With MS2, we obtain for Mg3CrO6 (R3) an energy of formation of -2.29 eV/atom.
With r2SCAN+SOC, we obtain for Sc3In2N5 (No. 71) an energy of formation of -1.25 eV/atom.
Calculations on Sb3AsSeS2 (Cm) with optB88-vdW yield an energy of formation of -0.07 eV/atom.
Calculations on trizinc diantimonide (No. 12) with hybrid DFT (HSE06) (remark: doubtful: it includes the strain energy of another functional's geometry) yield an energy of formation of -0.08 eV/atom. In the lab, Zn3Sb2 (phase not stated) shows a formation enthalpy of -30.5 kJ/mol, or -0.0632 eV/atom (298 K).
Calculations on In4Bi (No. 164) with PET-OMAD-S (machine-learned potential) yield an energy of formation of 0.02 eV/atom.
With mBEEF, we obtain for BaMnZnF6 (No. 149) (remark: doubtful: it includes the strain energy of another functional's geometry) an energy of formation of -3.20 eV/atom.
Calculations on YIrAl (No. 189) with DFT (r2SCAN) yield an energy of formation of -0.99 eV/atom.
With DFT (r2SCAN), we obtain for RuCo2Si4 (No. 166) an energy of formation of -0.29 eV/atom.
Calculations on Co2AsO6 (No. 162) with r2SCAN-L (remark: doubtful: it includes the strain energy of another functional's geometry) yield an energy of formation of -1.10 eV/atom.
Calculations on V2Pt6B (No. 225) with GAM yield an energy of formation of -0.30 eV/atom.
Calculations on MgZn3S2Se2 (No. 25) with DFT-PBEsol yield an energy of formation of -0.87 eV/atom.
With DFT (r2SCAN), we obtain for SnGe3C2 (No. 156) an energy of formation of 0.62 eV/atom.
With DFT-PBEsol, we obtain for SrNiGa3 (No. 107) an energy of formation of -0.46 eV/atom.
With PET-OMAD-S+D3(BJ) (machine-learned potential), we obtain for PCl2 (No. 2) an energy of formation of -0.64 eV/atom.
Calculations on BiSb2Te3 (No. 164) with r2SCAN+D3(BJ) yield an energy of formation of -0.16 eV/atom.
With AM05, we obtain for ZrNiPdSi2 (No. 119) an energy of formation of -0.87 eV/atom.
Calculations on In4AlP4As (No. 160) with DFT-PBEsol yield an energy of formation of -0.25 eV/atom.
Calculations on NbTeSe (No. 164) with vdW-DF (remark: doubtful: it includes the strain energy of another functional's geometry) yield an energy of formation of -0.52 eV/atom.
Calculations on Ti4CoNi3Ge4 (No. 121) with PET-OMat-S (machine-learned potential) yield an energy of formation of -0.59 eV/atom.
With r2SCAN+D3(BJ), we obtain for Ni2In-type calcium dihydride (initial symmetry P63/mmc) an energy of formation of -0.65 eV/atom. Measurements on CaH2 (Pnma) find a formation enthalpy of -186.2 kJ/mol (298 K).
Calculations on Rh2Mg3 (P-3m1) with LAK (remark: doubtful: it includes the strain energy of another functional's geometry) yield an energy of formation of -0.29 eV/atom.
Calculations on Fe3Rh2 (No. 123) with hybrid DFT (HSE06) yield an energy of formation of -0.47 eV/atom.
With PET-OMat-S (machine-learned potential), we obtain for Zr2WTe6 (No. 12) (remark: doubtful: it includes the strain energy of another functional's geometry) an energy of formation of -0.52 eV/atom.
Calculations on CoNi3Cu4 (No. 35) with DFT-PBEsol yield an energy of formation of 0.07 eV/atom.
With DFT (r2SCAN), we obtain for Cr3B4 (No. 71) an energy of formation of -0.36 eV/atom. When it is measured, the formation enthalpy is -281.2 kJ/mol (orthorhombic, 298 K).
Calculations on SrNiPdSn2 (P4/nmm) with PET-OMat-S (machine-learned potential) yield an energy of formation of -0.56 eV/atom.
Calculations on WCu5 (P-62m) with PET-OMat-S (machine-learned potential) yield an energy of formation of 0.27 eV/atom.
With MACE-MPA-0+D3(BJ) (machine-learned potential), we obtain for Sr4Te3 (No. 166) an energy of formation of -1.45 eV/atom.
With hybrid DFT (HSE06), we obtain for La5As4Bi (No. 139) (remark: doubtful: it includes the strain energy of another functional's geometry) an energy of formation of -1.70 eV/atom.
Calculations on Y3Ni2Hg3 (No. 189) with MACE-MPA-0 (machine-learned potential) yield an energy of formation of -0.46 eV/atom.
Calculations on TaNb2CN2 (No. 156) with DFT (LDA) (remark: doubtful: it includes the strain energy of another functional's geometry) yield an energy of formation of -1.31 eV/atom.
With MACE-MPA-0 (machine-learned potential), we obtain for Ba2AuNiSb2 (P-6m2) an energy of formation of -0.75 eV/atom.